{"formula": "CeCdV2O8", "sg": "I-4m2", "xc": "r2SCAN meta-GGA", "ΔE(VB1–VB2) [eV]": 0.11}
{"formula": "ordered ZnGa2.25Al2.75", "sg": "Cmmm", "xc": "r2SCAN meta-GGA", "density of electronic states at εF [per eV per atom]": 0.33}
{"formula": "Sc5CS4", "sg": "I4/mmm", "xc": "r2SCAN meta-GGA", "closest Sc–C contact distance [Å]": 2.18, "closest Sc–S contact distance [Å]": 2.56}
{"formula": "Cs2CaCe2Se6", "sg": "C2/m", "xc": "r2SCAN+rVV10", "bulk modulus divided by modulus of rigidity": 1.94, "longitudinal sound velocity [km s⁻¹]": 3.27, "speed of sound (transverse waves) [km s⁻¹]": 1.81, "average speed of sound [km s⁻¹]": 2.01, "θ_Debye [K]": 182, "κL,min [W/mK]": 0.35}
{"formula": "RbTlMoS4", "sg": "Cmcm", "xc": "HSE06 hybrid DFT", "theoretical energy gap [eV]": 1.31}
{"formula": "C10H6ClNO", "sg": "P21/c", "xc": "r2SCAN+rVV10", "mean atomic volume [Å3/atom]": 10.1}
{"formula": "K3Ce2ScSe6", "sg": "C2/m", "xc": "r2SCAN+rVV10", "per-atom electron population of the occupied K(3p) states": 6.0, "centroid of the occupied K 3p PDOS (E_VBM = 0) [eV]": -14.48, "per-atom electron population of the occupied Ce(5d) states": 1.7, "per-atom electron population of the occupied Ce(4f) states": 1.2, "centroid of the occupied Ce 4f PDOS (E_VBM = 0) [eV]": -0.25, "per-atom electron population of the occupied Sc(3d) states": 1.5}
{"formula": "SrYb(CN2)Cl2", "sg": "Cm", "xc": "r2SCAN meta-GGA", "closest C–N contact distance [Å]": 1.23, "closest Yb–N contact distance [Å]": 2.47, "closest Sr–N contact distance [Å]": 2.58, "closest Yb–Cl contact distance [Å]": 2.88}
{"formula": "SrCrMnP2", "sg": "I-4m2", "xc": "r2SCAN meta-GGA", "K0 [GPa]": 59}
{"formula": "BaNb4O6", "sg": "P4/mmm", "xc": "r2SCAN meta-GGA", "per-atom electron population of the occupied Ba(5p) states": 5.9, "centroid of the occupied Ba 5p PDOS (EF = 0) [eV]": -13.57, "per-atom electron population of the occupied Nb(4d) states": 3.4, "centroid of the occupied Nb 4d PDOS (EF = 0) [eV]": -3.61, "per-atom electron population of the occupied O(2p) states": 4.9, "centroid of the occupied O 2p PDOS (EF = 0) [eV]": -5.82}
{"formula": "NaLi2I2Br", "sg": "Cmc21", "xc": "r2SCAN+rVV10", "average QTAIM charge of Na [e]": 0.87, "average QTAIM charge of Li [e]": 0.89, "average QTAIM charge of I [e]": -0.88, "average QTAIM charge of Br [e]": -0.90}
{"formula": "Na2SrHgBr6", "sg": "R3", "xc": "r2SCAN+rVV10", "formation energy relative to the convex hull [meV atom⁻¹]": 56, "cohesive energy [eV per atom]": 2.94, "mass per unit volume [g/cm³]": 4.38, "DFT+SOC formation energy [eV per atom]": -1.548}